First-principles data

crystal & space group & functional & bulk modulus from hydrostatic compression [GPa] \\
\hline
tetragonal Rb2LiTaO4 & I-4 & r²SCAN+rVV10, under hydrostatic pressure & 42 \\
trigonal YZnAsTe & P3m1 & r²SCAN+rVV10, under hydrostatic pressure & 63 \\